First-principles data

RPBE + dilute-defect thermodynamics with r2SCAN vibrations gives an Al vacancy defect (Va$_{Al}$) in Al$_3$V [I4/mmm] (site with mult. 2, site symm. 4/mmm, Al3Ti-type (D0_22) structure) (remark: the same calculation in r2SCAN missed its lab check on diffusion in compounds) a log10 c$_{eq}$ (per lattice site) at 400 °C, stoichiometric composition of -11.8, a log10 c$_{eq}$ (per lattice site) at 400 °C, Al-rich by 0.2 at.% of -13.7 and a log10 c$_{eq}$ (per lattice site) at 400 °C, V-rich by 0.2 at.% of -10.4.
PBEsol + dilute-defect thermodynamics with r2SCAN vibrations gives a Si interstitial (Si$_{i}$) in RuSi [Pm$\bar{3}$m] (in an interstitial hole (non-split), lowest formation energy among the sites found) (remark: not checked against measurements) a log10 c$_{eq}$ (per lattice site) at 400 °C, stoichiometric composition of -43.5, a log10 c$_{eq}$ (per lattice site) at 400 °C, Ru-rich by 0.2 at.% of -46.7 and a log10 c$_{eq}$ (per lattice site) at 400 °C, Si-rich by 0.2 at.% of -40.2.
RPBE + dilute-defect thermodynamics with r2SCAN vibrations predicts that a Zr antisite on the Al site (ZrAl) in Zr$_4$Al$_3$ [P6/mmm] (remark: not checked against measurements) has a log10 c$_{eq}$ (per lattice site) at 400 °C, stoichiometric composition of -9.6, a log10 c$_{eq}$ (per lattice site) at 400 °C, Al-rich by 0.2 at.% of -16.5 and a log10 c$_{eq}$ (per lattice site) at 400 °C, Zr-rich by 0.2 at.% of -2.7.
RPBE + dilute-defect thermodynamics with r2SCAN vibrations gives a W antisite on the Si site (WSi) in W$_5$Si$_3$ [I4/mcm] (site symmetry m.2m, multiplicity 8) (remark: not checked against measurements) a log10 c$_{eq}$ (per lattice site) at 400 °C, stoichiometric composition of -4.0, a log10 c$_{eq}$ (per lattice site) at 400 °C, Si-rich by 0.2 at.% of -7.4 and a log10 c$_{eq}$ (per lattice site) at 400 °C, W-rich by 0.2 at.% of -2.7.
PBEsol + dilute-defect thermodynamics with r2SCAN vibrations predicts that a Si antisite on the Ca site (SiCa) in CaSi [Cmcm] (remark: not checked against measurements) has a log10 c$_{eq}$ (per lattice site) at 400 °C, stoichiometric composition of -12.8, a log10 c$_{eq}$ (per lattice site) at 400 °C, Ca-rich by 0.2 at.% of -30.6 and a log10 c$_{eq}$ (per lattice site) at 400 °C, Si-rich by 0.2 at.% of -2.7.
RPBE + dilute-defect thermodynamics with r2SCAN vibrations gives an Al antisite on the Cu site (AlCu) in CuAl$_2$ [I4/mcm] (remark: not checked against measurements) a log10 c$_{eq}$ (per lattice site) at 400 °C, stoichiometric composition of -4.0, a log10 c$_{eq}$ (per lattice site) at 400 °C, Al-rich by 0.2 at.% of -2.7 and a log10 c$_{eq}$ (per lattice site) at 400 °C, Cu-rich by 0.2 at.% of -5.2.
r2SCAN + dilute-defect thermodynamics with r2SCAN vibrations predicts that Al on Cu's site in Cu3Al [Pmmn] (site of multiplicity 4 and symmetry m.., with the a axis shorter than b) (remark: not checked against measurements) has a log10 c$_{eq}$ (per lattice site) at 400 °C, stoichiometric composition of -3.2, a log10 c$_{eq}$ (per lattice site) at 400 °C, Al-rich by 0.2 at.% of -2.8 and a log10 c$_{eq}$ (per lattice site) at 400 °C, Cu-rich by 0.2 at.% of -3.6.
PBEsol + dilute-defect thermodynamics with r2SCAN vibrations gives a Pt vacancy defect (VPt) in PtAl$_2$ [Fm$\bar{3}$m] (remark: the same calculation in r2SCAN missed its lab check on diffusion in compounds) a log10 c$_{eq}$ (per lattice site) at 400 °C, stoichiometric composition of -12.1, a log10 c$_{eq}$ (per lattice site) at 400 °C, Al-rich by 0.2 at.% of -9.9 and a log10 c$_{eq}$ (per lattice site) at 400 °C, Pt-rich by 0.2 at.% of -13.2.